Crystal	System	Method	Remark	Core-level Co 2p3/2 binding energy (from the Fermi level, calibrated to one measured line) [eV]
bare Co(0001) surface	surface Co atom (bonded to 9 Co, and to Mo of the adsorbate; 0.1 Å below the adsorbate-free surface's top heavy atom) beside reacted MoOCl4 (split into Cl2MoO (on Co) and 2 × Cl (on Co)), areal coverage of 1.19 per square nanometer	r2SCAN ΔSCF on r2SCAN+rVV10 geometries	its lab check passed, but had no case like this; its calibration, in a metal, may not carry over; other products may be lower; about the mean of a spin-split line	778.74